DFT results

Formula & Space group & System & Method & Remark & Substitution energy [eV] \\
\hline
rock-salt ScS & Fm-3m & K substituting for Sc, 1 in 16 & MS-B86bl & doubtful: it includes the strain energy of another functional's geometry & 1.5 \\
Pb3O4 & P42/mbc & Pd substituting for Pb (6-fold site), 1 in 12 & SevenNet-l3i5 (machine-learned potential) & - & 1.7 \\
monoclinic Ga2AlN3 & Cc, No. 9 & carbon incorporated on the nitrogen sublattice (CN) (site 2 of 3), site fraction 1/24 & DFT (PBEsol) & - & 4.2 \\
cubic BaSr3O4 & Pm-3m, No. 221 & arsenic incorporated on the oxygen sublattice (AsO) (next to 6 Sr), site fraction 1/16 & r2SCAN+D4 & - & 6.1 \\
rhombohedral TaNiSi & R-3m, No. 166 & aluminum incorporated on the silicon sublattice (AlSi), site fraction 1/8 & PET-OMat-S (machine-learned potential) & - & 0.1 \\
tetragonal YRuIrB2 & I-4m2, No. 119 & platinum incorporated on the ruthenium sublattice (PtRu), site fraction 1/5 & SevenNet-l3i5 (machine-learned potential) & - & -0.2 \\
monoclinic YWN3 & Pm, No. 6 & phosphorus incorporated on the nitrogen sublattice (PN) (site 2 of 3), site fraction 1/21 & DFT (PBEsol) & - & 1.9 \\
Na3TaS4 & I-42m & V substituting for Ta, 1 in 5 & HSE06 hybrid DFT & - & 1.1 \\
tetragonal Sc2RuZn2 & I4/mmm, No. 139 & indium incorporated on the zinc sublattice (InZn), site fraction 1/10 & DFT (PBEsol) & - & 0.2 \\
InGa4AlP6 & Pmm2 & Sn substituting for Ga (site 2 of 4), 1 in 8 & AM05 & doubtful: it includes the strain energy of another functional's geometry & 1.7 \\
monoclinic Ba2SrNBi & P2/m, No. 10 & tin incorporated on the bismuth sublattice (SnBi), site fraction 1/6 & PET-OMat-S (machine-learned potential) & - & 0.9 \\
Ca3Mg2Ga & C2/m & Al substituting for Ga, 1 in 6 & DFT-LDA & doubtful: it includes the strain energy of another functional's geometry & 0.5 \\
orthorhombic Ca2MnNi4Ge3 & C222, No. 21 & strontium incorporated on the calcium sublattice (SrCa), site fraction 1/6 & r2SCAN meta-GGA & not the ground state & 0.4 \\
delafossite YCuO2 & R-3m, No. 166 & gallium incorporated on the copper sublattice (GaCu), site fraction 1/13 & HSE06 hybrid DFT & - & 0.5 \\
MAX-phase Ti2GaN & - & molybdenum incorporated on the titanium sublattice (MoTi), site fraction 1/16 & DFT (PBEsol) & - & 1.8 \\
ZrCo2Al & Fm-3m & Ga substituting for Al, 1 in 8 & r2SCAN+rVV10 & - & 0.3 \\
hexagonal Ti3IrPdIn3 & P-6, No. 174 & molybdenum incorporated on the titanium sublattice (MoTi), site fraction 1/9 & DFT (PBEsol) & - & 1.5 \\
K3H2F & I4/mmm & O substituting for F, 1 in 9 & r2SCAN meta-GGA & - & 4.1 \\
MgRh5Zn4 & P4/mmm & Al substituting for Zn (site 2 of 2), 1 in 16 & HSE06 hybrid DFT & doubtful: it includes the strain energy of another functional's geometry & -2.0 \\
tetragonal Be2SnGeP4 & I-4, No. 82 & silicon incorporated on the germanium sublattice (SiGe), site fraction 1/4 & r2SCAN meta-GGA & - & -0.4 \\
MgIn2Se4 & I-4 & I substituting for Se, 1 in 20 & r2SCAN meta-GGA & - & 1.4 \\
Ba2MgZn3Si4 & P-4m2 & K substituting for Ba, 1 in 8 & SevenNet-0 (machine-learned potential) & - & 1.5 \\
hexagonal Mo4GaGeC2 & P-6m2, No. 187 & zinc incorporated on the germanium sublattice (ZnGe), site fraction 1/4 & HSE06 hybrid DFT & - & 0.0 \\
trigonal K2SO3 & P-3m1, No. 164 & chlorine incorporated on the oxygen sublattice (ClO), site fraction 1/18 & PBEsol+D3(BJ) & doubtful: it includes the strain energy of another functional's geometry & 2.1 \\
stannite Cu2CdSnSe4 & - & hafnium incorporated on the tin sublattice (HfSn), site fraction 1/4 & DFT (PBEsol) & - & -1.7 \\
tetragonal PtPd4Ni4 & I4/mmm, No. 139 & gold incorporated on the nickel sublattice (AuNi), site fraction 1/12 & r2SCAN+rVV10 & - & 0.0 \\
monoclinic Cd2Zn4S3Se3 & Pm, No. 6 & indium incorporated on the zinc sublattice (InZn) (site 1 of 4), site fraction 1/8 & r2SCAN+D3(BJ) & - & 1.6 \\
Ag2FeSnS4 & Fmm2 & Al substituting for Sn, 1 in 4 & DFT (PBEsol) & - & -1.5 \\
monoclinic Ge7SSe2Te4 & Cm, No. 8 & arsenic incorporated on the tellurium sublattice (AsTe) (site 2 of 4), site fraction 1/12 & r2SCAN meta-GGA & doubtful & 0.6 \\
tetragonal Sn3Si5Ge8 & I-4, No. 82 & indium incorporated on the silicon sublattice (InSi) (site 2 of 3), site fraction 1/10 & optPBE-vdW & doubtful: it includes the strain energy of another functional's geometry & 0.4 \\
monoclinic FePSe & P2_1/c, No. 14 & lead incorporated on the phosphorus sublattice (PbP), site fraction 1/12 & PET-MAD-S 1.6 (machine-learned potential) & - & 2.1 \\
rhombohedral Y2Sc3In2N7 & R3m, No. 160 & hafnium incorporated on the scandium sublattice (HfSc) (site 3 of 3), site fraction 1/9 & MS-B86bl & doubtful: it includes the strain energy of another functional's geometry & 0.0 \\